| Formula | Case | Functional | Remark | Result |
|---|---|---|---|---|
| HfSSe on SnS2 with the Se plane at the interface (Se-Hf-S upward), AbC BcA stacking | stacking listed bottom to top, anions in uppercase, layers strained to a common in-plane lattice constant | LDA | not checked against measurements | valence band maximum relative to the vacuum above -5.773 eV; conduction band minimum relative to the vacuum above -5.387 eV |
| bilayer of BiTeCl (Te-Bi-Cl from the bottom) on BiTeCl (Cl-Bi-Te from the bottom) in AcB CaB stacking | registry given bottom first, anions in caps | LDA | not checked against measurements | valence band maximum relative to the vacuum above -6.398 eV; conduction band minimum relative to the vacuum above -5.221 eV |
| two-layer PtSSe on HfS2 heterostructure in the AbC BaC stacking, with Se-Pt-S sequence from the bottom in the top layer | stacking listed bottom to top, anions in uppercase, layers strained to a common in-plane lattice constant | optB86b-vdW | not checked against measurements | valence band maximum relative to the vacuum above -6.516 eV; conduction band minimum relative to the vacuum above -6.126 eV |
| monolayer GaSe on a polar monolayer of α-In2Se3-type In2Te3 | 2×2 on √3×√3 cells, rotated by 30°, the polar layer strained to fit, the polar layer's dipole away from GaSe, which lies on its sixfold side | HSE06 on r²SCAN+rVV10 geometries | not checked against measurements | valence band maximum relative to the vacuum above (at 0.43 of the way from Γ to K in the supercell's folded zone) -5.929 eV; share of the valence band maximum on layer 1 from the bottom 100 %; share of the valence band maximum on layer 2 from the bottom 0.00 %; conduction band minimum relative to the vacuum above (at Γ in the supercell's folded zone) -4.600 eV; share of the conduction band minimum on layer 1 from the bottom 96 %; share of the conduction band minimum on layer 2 from the bottom 4 % |
| a 6-layer stack of BN in Ab Bc Ca Ab Ca Bc stacking | sites lettered from the bottom, anions in capitals | HSE06 on r²SCAN+rVV10 geometries | not checked against measurements | valence band maximum relative to the vacuum above (at K) -6.506 eV; share of the valence band maximum on layer 1 from the bottom 100 %; share of the valence band maximum on layer 2 from the bottom 0.00 %; share of the valence band maximum on layer 3 from the bottom 0.00 %; share of the valence band maximum on layer 4 from the bottom 0.00 %; share of the valence band maximum on layer 5 from the bottom 0.00 % |
| 2D PbSnS2 (SnS prototype), top Sn+S, bottom Pb+S | polar input structure, geometry optimized | GGA-PBEsol | not checked against measurements | valence band maximum relative to the vacuum above -4.641 eV; conduction band minimum relative to the vacuum above -3.364 eV |
| SnGeSSe monolayer of the SnS structure type whose top side carries Ge and Se and whose bottom side carries Sn and S | polar input structure, geometry optimized | HSE06 on r²SCAN+rVV10 geometries | not checked against measurements | valence band maximum relative to the vacuum above (at 0.80 of the way from Γ to X) -5.263 eV; conduction band minimum relative to the vacuum above (at 0.81 of the way from Γ to Y) -3.410 eV |
| parallel bilayer of CdI2-type ZnBr2 on GaSe in AbbA CaB stacking | stacking listed bottom to top, anions in uppercase, layers strained to a common in-plane lattice constant | rev-vdW-DF2 with spin-orbit coupling | not checked against measurements | valence band maximum relative to the vacuum above (at 0.21 of the way from Γ to K) -5.856 eV; share of the valence band maximum on layer 1 from the bottom 94 %; share of the valence band maximum on layer 2 from the bottom 6 %; conduction band minimum relative to the vacuum above (at Γ) -4.070 eV; share of the conduction band minimum on layer 1 from the bottom 74 %; share of the conduction band minimum on layer 2 from the bottom 26 % |